Crystal	Space group	Case	measured	Functional	Remark	Result
6H-SiC	P63mc	at 7.5 GPa	SiC (6H, P63mc) at ambient pressure: thermal conductivity = 5 W/(cm K), thermal conductivity = 490 W/(m K) (single crystal, in the basal plane, 300 K, high purity), thermal conductivity = 273 W/(m K) (single crystal, along c, 300 K, semi-insulating)	PET-OMat-S (machine-learned potential)	-	directionally averaged lattice thermal conductivity κL at 300 K 403.8 W/m·K; basal-plane (⊥ c) lattice thermal conductivity at T = 300 K 450.2 W/m·K; c-axis phonon thermal conductivity κph at T = 300 K 310.8 W/m·K; average κL at 300 K (isotopically pure) 458.3 W/m·K
CaAg₃Al₂	Cmmm	-	-	DFT-PBEsol	-	mean atomic volume 19.1 A^3/atom
InAl2N3	P3m1	-2% uniaxial strain along [0001]	-	DFT-PBEsol	-	softest optical mode frequency at q = 0 (negative if unstable) 104.4 cm⁻¹; directionally averaged lattice thermal conductivity κL at 300 K 76.22 W/m·K; basal-plane (⊥ c) lattice thermal conductivity at T = 300 K 95.14 W/m·K; c-axis phonon thermal conductivity κph at T = 300 K 38.40 W/m·K; average κL at 300 K (isotopically pure) 76.67 W/m·K
Al2PSb	R3m	at 3 GPa	-	GW (G0W0@r²SCAN)	-	calculated lowest direct band-gap energy E_dir 1.413 eV
NaMnSe₂	I-4m2	-	-	SCAN	doubtful: it includes the strain energy of another functional's geometry	formation energy from the elements -0.84 eV per atom
Pb₄SiGe₅	Cm	-	-	PET-OMat-S (machine-learned potential)	without LO-TO splitting	highest Γ-point phonon frequency 326 cm⁻¹
Bi3ScSe3Te3	R3m	-	-	rVV10	without LO-TO splitting	highest Γ-point phonon frequency 222 cm⁻¹
In₃GaPAs₃	R3m	-	-	DFT-HSE06	-	calculated band gap Eg 0.36 eV